crystal & symmetry & functional & G [GPa] & elastic modulus [GPa] & experiment \\
\hline
NbMoO₄ & No. 109 & r2SCAN+U & 82 & 219 & - \\
CdAl2GeP4 & I-4 & r2SCAN meta-GGA & 45 & 115 & - \\
ordered W₀.₅Mo₀.₅Mn & No. 225 & r2SCAN meta-GGA & 50 & 138 & - \\
BaCdSbCl & P4/nmm & r2SCAN meta-GGA & 17 & 45 & - \\
MnZn₂As₂ & No. 137 & r2SCAN meta-GGA & 31 & 79 & - \\
FeSiN₂ & No. 33 & r2SCAN meta-GGA & 96 & 249 & - \\
Ni₄Pd₅Cu & No. 123 & DFT-LDA & 78 & 209 & - \\
NaAlO2 & I-42d & r2SCAN+rVV10 & 42 & 109 & - \\
Zr₁₁VO₂₄ & No. 1 & r2SCAN+U & 87 & 229 & - \\
NaSbF6 & Ia-3 & r2SCAN meta-GGA & 13 & 34 & - \\
KTlBr₄ & No. 19 & r2SCAN+rVV10 & 7 & 17 & - \\
baria (BaO) & No. 215 & r2SCAN meta-GGA & 11 & 29 & BaO (rock salt, Fm-3m): shear modulus = 36.7 GPa (280 K, adiabatic, Hill average of single-crystal constants, ultrasonic pulse) \\
YFeAl & No. 74 & r2SCAN meta-GGA & 54 & 134 & - \\
Cu₆ZnO₄ & No. 23 & r2SCAN+U+rVV10 & 15 & 43 & - \\
Cs₂MgTe₂ & No. 132 & r2SCAN+rVV10 & 6 & 16 & - \\
LiZn₂ScS₄ & No. 156 & r2SCAN+rVV10 & 35 & 90 & - \\
MoMn3Ga2C2 & P3m1 & r2SCAN meta-GGA & 95 & 238 & - \\
AcAgAlNbO₆ & No. 146 & r2SCAN meta-GGA & 94 & 244 & - \\
Ni₂Pd₃Au & No. 51 & r2SCAN meta-GGA & 57 & 155 & - \\
Gd3RuO6 & P21/c & r2SCAN meta-GGA & 53 & 143 & - \\
ZrTi₂Co & No. 63 & r2SCAN meta-GGA & 41 & 111 & - \\
Nb2Fe & Cmmm & r2SCAN meta-GGA & 52 & 141 & - \\
Nd₄Cu₅O₁₁ & No. 12 & r2SCAN+U & 61 & 161 & - \\
Cu₃MnGa₂Se₆ & No. 43 & r2SCAN meta-GGA & 24 & 65 & - \\
Fr5InTe4 & I222 & r2SCAN+rVV10 & 3 & 9 & - \\
L21 Co₂FeAl & - & DFT (PBEsol) & 110 & 281 & - \\
AgInPo₂ & No. 122 & r2SCAN+rVV10 & 10 & 27 & - \\
CoMoN₂ & No. 194 & r2SCAN meta-GGA & 145 & 370 & - \\
Ti₆Se₇S₂ & No. 148 & r2SCAN meta-GGA & 20 & 50 & - \\
Ru₄Si₃ & No. 62 & r2SCAN meta-GGA & 116 & 302 & - \\
Y4Rh7Ge6 & Cmmm & r2SCAN meta-GGA & 78 & 198 & - \\
Ti₃N & No. 182 & r2SCAN meta-GGA & 77 & 201 & - \\